Relaxed structures from a DFT study of these cases:
- bulk polar (Pca21) ZrO2; stress-free
- bulk hcp Ru; stress-free
- a shorted capacitor of polar (Pca21) ZrO2 (111) between Ru(0001) electrodes; 6 cation planes thick, hcp Ru strained to fit the film, abrupt single-domain model

They can include metastable forms, forms that only their symmetry keeps from distorting, and reference structures, such as a clean host or a free molecule. Many lattices were held, and may come from another functional. Learned potentials proposed many of the starting structures, and made any amorphous part.

A periodic stack of film and electrode (52 O, 42 Ru and 24 Zr atoms), relaxed in r2SCAN+rVV10 with its third lattice vector free:
118
Lattice="-3.5037 6.2559 0 -7.3049 0 0 0.962 2.723 31.5617" pbc="T T T"
Zr -8.984 3.245 0.14
O -3.543 2.009 0.472
O -6.938 2.935 0.948
O -9.066 5.437 0.939
O -0.649 0.429 1.711
O -4.599 3.807 1.901
O -6.844 6.267 2.076
O -1.85 3.229 2.256
O -5.503 1.187 2.796
Zr -3.565 2.073 2.773
Zr -7.312 2.121 2.903
Zr -8.707 5.312 3.006
Zr -5.18 5.375 3.095
O -6.976 4.136 3.498
O -1.749 1.235 3.829
O -3.217 5.124 3.888
O -4.121 2.581 4.647
O -8.098 5.892 4.956
O -6.865 2.145 5.084
O -5.359 5.363 5.23
O -1.71 3.325 5.712
Zr -7.044 4.177 5.769
Zr -1.408 1.187 5.943
Zr -3.516 4.255 5.873
Zr -5.181 1.261 6.048
O -3.179 6.265 6.457
O -5.231 3.365 6.794
O -3.214 1.016 6.851
O -7.616 4.694 7.636
O -0.798 1.769 7.904
O -3.056 4.275 8.045
O -5.358 1.238 8.181
O -5.21 5.45 8.681
Zr -3.24 6.313 8.725
Zr -7.017 6.384 8.835
Zr -4.905 3.316 8.913
Zr -1.374 3.389 9.014
O -3.181 2.137 9.42
O -6.711 3.137 9.819
O -8.737 5.502 9.765
O -3.811 6.825 10.594
O -4.316 3.876 10.879
O -6.561 6.398 11.005
O -1.555 3.364 11.138
O -5.208 1.319 11.674
Zr -3.234 2.177 11.684
Zr -7.018 2.259 11.798
Zr -8.419 5.439 11.89
Zr -4.876 5.515 11.97
O -6.7 4.263 12.421
O -1.426 1.383 12.719
O -2.914 5.238 12.773
O -3.75 2.659 13.576
O -7.799 6.032 13.854
O -6.585 2.266 13.959
O -5.087 5.522 14.053
O -1.401 3.492 14.7
Zr -6.766 4.317 14.676
Zr -1.127 1.289 14.825
Zr -3.286 4.405 14.802
Zr -4.893 1.419 14.869
O -2.961 6.371 15.371
O -5.054 3.566 15.569
O -6.304 7.335 15.86
O -7.403 4.858 16.769
O -8.582 7.704 16.889
O -0.668 2.033 16.996
O -2.94 3.92 16.989
Ru -5.473 7.133 18.048
Ru -1.236 3.675 18.114
Ru -4.056 2.665 18.239
Ru -3.382 5.419 18.231
Ru -8.005 6.324 18.233
Ru -6.468 1.797 18.29
Ru -6.016 4.57 18.275
Ru -4.9 5.743 20.237
Ru -0.897 2.124 20.254
Ru -5.49 3.038 20.305
Ru -2.847 3.921 20.253
Ru -7.536 4.771 20.315
Ru -2.303 6.581 20.307
Ru -6.948 7.474 20.283
Ru -3.935 2.738 22.378
Ru -1.317 3.621 22.388
Ru -5.97 4.543 22.412
Ru -3.378 5.406 22.394
Ru -8.031 6.312 22.374
Ru -5.391 7.2 22.394
Ru -2.794 8.095 22.356
Ru -0.821 2.13 24.536
Ru -5.51 2.996 24.493
Ru -2.858 3.909 24.5
Ru -7.564 4.807 24.508
Ru -4.918 5.704 24.5
Ru -2.279 6.61 24.507
Ru -6.974 7.474 24.517
Ru -3.931 2.726 26.581
Ru -1.318 3.608 26.642
Ru -6.002 4.514 26.578
Ru -3.357 5.408 26.58
Ru -8.062 6.284 26.633
Ru -5.381 7.186 26.61
Ru -2.777 8.093 26.665
Ru -5.402 3.102 28.608
Ru -2.877 3.889 28.609
Ru -7.532 4.74 28.641
Ru -4.898 5.697 28.567
Ru -6.941 7.448 28.577
Ru -2.339 6.589 28.69
Ru -4.401 8.34 28.737
O -6.909 7.232 30.542
O -4.662 3.788 30.687
O -0.109 4.357 30.675
O -2.352 6.937 30.792
O -4.539 8.092 31.086
Zr -2.573 8.951 31.425
Zr -4.246 5.926 31.458
Zr -6.407 8.963 31.528

A periodic stack of film and electrode (52 O, 42 Ru and 24 Zr atoms), relaxed in r2SCAN+rVV10 with its third lattice vector free:
118
Lattice="-3.5037 6.2559 0 -7.3049 0 0 -0.2013 2.5752 31.705" pbc="T T T"
Zr -1.85 3.295 0.051
O -3.545 2.178 0.594
O -7.148 2.616 0.734
O -8.635 5.276 0.717
O -0.443 0.197 1.751
O -4.929 3.641 2.03
O -6.77 6.386 2.106
O -1.904 3.26 2.161
O -5.512 1.147 2.78
Zr -7.295 2.14 2.78
Zr -3.567 2.112 2.782
Zr -8.741 5.328 2.839
Zr -5.18 5.375 3.041
O -7.1 4.149 3.441
O -1.658 1.291 3.783
O -3.21 4.954 3.851
O -4.09 2.494 4.7
O -8.177 5.854 4.932
O -6.851 2.172 5.066
O -5.383 5.362 5.156
Zr -7.082 4.19 5.693
O -1.724 3.292 5.786
Zr -3.522 4.242 5.816
Zr -1.417 1.191 5.882
Zr -5.198 1.239 6
O -10.535 6.26 6.436
O -3.215 0.95 6.838
O -5.235 3.387 6.774
O -7.614 4.659 7.629
O -0.832 1.734 7.921
O -3.07 4.276 8.041
O -5.382 1.227 8.146
O -5.226 5.437 8.686
Zr -3.265 6.301 8.684
Zr -4.926 3.312 8.849
Zr -7.028 6.367 8.773
Zr -8.691 3.381 8.955
O -3.215 2.128 9.411
O -8.746 5.502 9.749
O -6.719 3.111 9.82
O -3.838 6.798 10.6
O -4.305 3.912 10.837
O -6.572 6.366 10.998
O -1.565 3.368 11.126
O -5.225 1.296 11.65
Zr -3.261 2.17 11.61
Zr -7.04 2.226 11.732
Zr -8.407 5.426 11.83
Zr -4.881 5.491 11.957
O -6.671 4.242 12.418
O -1.488 1.377 12.718
O -2.907 5.326 12.815
O -3.92 2.819 13.415
O -7.725 6.032 13.819
O -6.631 2.212 13.925
O -5.056 5.537 14.176
O -8.685 3.526 14.57
Zr -6.762 4.279 14.612
Zr -3.261 4.316 14.705
Zr -1.078 1.306 14.779
Zr -4.913 1.363 14.824
O -10.108 6.387 15.419
O -2.972 1.612 15.523
O -5.035 3.421 15.555
Ru -9.457 6.658 17.469
Ru -6.644 7.631 17.546
Ru -7.892 2.334 17.58
Ru -5.262 3.226 17.574
Ru -2.574 4.066 17.636
Ru -7.337 4.935 17.57
Ru -4.674 5.841 17.595
Ru -4.785 1.655 19.549
Ru -2.14 2.544 19.622
Ru -6.827 3.467 19.628
Ru -4.179 4.344 19.619
Ru -8.858 5.252 19.626
Ru -6.24 6.123 19.599
Ru -3.603 7.044 19.599
Ru -0.582 2.266 21.705
Ru -5.246 3.143 21.704
Ru -2.639 4.042 21.719
Ru -7.305 4.95 21.705
Ru -4.678 5.845 21.697
Ru -9.349 6.747 21.69
Ru -6.734 7.631 21.703
Ru -2.155 2.554 23.839
Ru -6.828 3.446 23.815
Ru -4.193 4.331 23.834
Ru -8.859 5.238 23.815
Ru -6.238 6.124 23.803
Ru -3.601 7.025 23.829
Ru -8.279 7.915 23.834
Ru -0.56 2.226 25.934
Ru -5.275 3.159 25.936
Ru -2.609 4.067 25.942
Ru -7.305 4.961 25.918
Ru -4.651 5.893 25.924
Ru -9.401 6.729 25.94
Ru -6.724 7.609 25.939
Ru -2.268 2.581 28.025
Ru -6.837 3.451 27.978
Ru -4.168 4.248 28.002
Ru -8.859 5.278 28.007
Ru -6.204 6.127 27.995
Ru -8.198 8 28.045
Ru -3.591 7.01 28.128
O -7.296 4.973 29.22
O -4.691 5.729 29.3
O -4.144 8.591 29.252
O -3.737 2.888 29.433
O -9.247 6.745 29.361
O -5.692 3.735 30.998
O -1.863 3.865 31.086
O -6.379 7.428 31.127
O -3.724 7.065 31.407
Zr -7.473 2.854 31.475
Zr -3.859 2.813 31.585
Zr -5.469 5.785 31.624
